formula & symmetry & system & functional & remark & result \\
\hline
Fe₂CoPd₈ & C2/m, monoclinic & - & MACE-MPA-0 (machine-learned potential) & - & enthalpy of formation -0.1 eV per atom \\
BaPt3As & Cmcm & (100) surface, 12.7 Å film & HSE12s & - & work function Φ 3.6 eV \\
Zr2TaSe5Te & Cm & - & r2SCAN+D3(BJ) & - & enthalpy of formation -1.2 eV per atom \\
MgAg₈In₂(001) surface & C2/m, monoclinic & film 12.6 angstroms in thickness & r2SCAN meta-GGA & - & work function Φ 4.1 eV \\
Ag₆Zn₆Sn & C2/m, monoclinic & - & GGA-PBEsol & - & electronic density of states near the Fermi level (within about 0.4 eV) 0.268 states/eV per atom \\
Pb₄S₃Se(010) surface & P2₁/m, monoclinic & film 10.5 angstroms in thickness & GGA-PBEsol & - & ionization energy 4.5 eV \\
KNaTeBr6 & P312 & (11-20) surface, 14.7 Å film & r2SCAN meta-GGA & - & surface energy per unit area 0.2 J/m^2 \\
VTe2H & R3m & sheet, 2 layers & TASK & - & effective mass of electrons 0.58 m_e \\
Ta3Mo3Si8 & Amm2 & - & DFT-LDA & doubtful: it includes the strain energy of another functional's geometry & enthalpy of formation -0.5 eV per atom \\
Nb₅V(010) surface & C2/m, monoclinic & film 20.4 angstroms in thickness & GGA-PBEsol & - & work function Φ 4.6 eV \\
Sr₄PbS₅(100) surface & I4/mmm, tetragonal & film 6.3 angstroms in thickness & GGA-PBEsol & - & ionization energy 3.7 eV \\
Zr6S3Se8Cl & - & sheet, middle pair & r2SCAN meta-GGA & doubtful & total spin magnetic moment of the cell 0.492 μB; largest single-site spin moment (m_max) 0.050 μB; pairwise interaction energy ΔE_int (positive = repulsive) 0.187 eV \\
ScNbPt2Sn2 & Pmn21 & (100) surface, 8.8 Å film & rev-vdW-DF2 & doubtful: it includes the strain energy of another functional's geometry & surface energy per unit area 1.8 J/m^2 \\
nickel trifluoride & - & (112̄0) thin film, ~10 Å thick & HSE03 & - & magnetic moment per atom 0.2 μ_B/atom \\
HfNbPd(100) surface & P4/nmm, tetragonal & film 8.5 angstroms in thickness & BEEF-vdW & - & electronic density of states near the Fermi level (within about 0.2 eV) 0.856 states/eV per atom \\
W₂TiMoTe₈ & P1, triclinic & neutral Te antisite on the W site, supercell size: 24 atoms, reference: pure elements & SOGGA & doubtful: it includes the strain energy of another functional's geometry & defect formation energy 1.7 eV \\
Cu₄P₄As₃N₅ & P1, triclinic & - & HSE06 hybrid DFT & - & computed energy band gap 0.9 eV \\
2H-tungsten ditelluride & - & 2D slab, 4-layer-thick film & r2SCAN+rVV10 & - & energy of cleavage 0.4 J/m^2 \\
Ta3B4 & Immm & Bi substituting for Ta (7-fold site), 1 in 15 & vdW-DF3-opt1 & doubtful: it includes the strain energy of another functional's geometry & energy of substitution 7.4 eV \\
Ti₂Co₃Al & Cmmm, orthorhombic & - & N12 & doubtful: it includes the strain energy of another functional's geometry & enthalpy of formation -0.5 eV per atom \\
Sr4RuFeO8 & Cmmm & - & PBEsol+DMFT & - & largest screened d-shell local moment in the paramagnetic phase 3.970 μB; maximum instantaneous local moment of a d shell 4.081 μB \\
Ti₆RhCu & I4/mmm, tetragonal & - & r2SCAN+SOC & doubtful: it includes the strain energy of another functional's geometry & enthalpy of formation -0.3 eV per atom \\
Ge₆SSeTe₄ & Pm, monoclinic & Cu incorporated on the Ge sublattice (next to 1 S and 5 Te), sublattice concentration 1/24 & DFT-LDA & doubtful: it includes the strain energy of another functional's geometry & energy of substitution 0.4 eV \\
Ta₂Mo₂C₃(001) surface & C2/m, monoclinic & film 5.2 angstroms in thickness & HSE06 hybrid DFT & - & electronic density of states near the Fermi level (within about 0.2 eV) 0.378 states/eV per atom \\
Mo4SSe5Te2 & P1 & neutral Mo vacancy (site 2 of 4), 24-atom cell, from the pure elements & r2SCAN+rVV10 & - & defect formation energy 4.0 eV \\
LaZnPS & R3̄m, rhombohedral & - & r2SCAN+SOC & doubtful: it includes the strain energy of another functional's geometry & enthalpy of formation -1.4 eV per atom \\
WTaAs3 & C2/m & (100) surface, 11.0 Å film & HSE12s & doubtful: it includes the strain energy of another functional's geometry & surface energy per unit area 0.7 J/m^2 \\
SnBiSe3 & P21/m & (010) surface, 6.0 Å film & MS1 & - & electronic density of states near the Fermi level (within about 0.2 eV) 0.343 states/eV per atom \\
Bi₂OS₂ & P4/nmm, tetragonal & C incorporated on the S sublattice (4-fold site), C doping level: 25% & optB88-vdW & doubtful: the moment doesn't fit the electron count, so bands are partly filled on this k-mesh & total spin magnetic moment of the cell 1.387 μB; largest single-site spin moment (m_max) 0.522 μB \\
Zr₂AgAl₂(100) surface & P4/mbm, tetragonal & film 9.9 angstroms in thickness & r2SCAN+SOC & - & work function Φ 3.8 eV \\
Au₇Ag₂ & P3̄1m, trigonal & - & HSE06 hybrid DFT & doubtful & electronic density of states near the Fermi level (within about 0.4 eV) 0.285 states/eV per atom \\
TiAu₂Ga & P4/mmm, tetragonal & neutral Au vacancy, supercell size: 32 atoms, reference: pure elements & GGA-PBEsol & - & defect formation energy 1.1 eV \\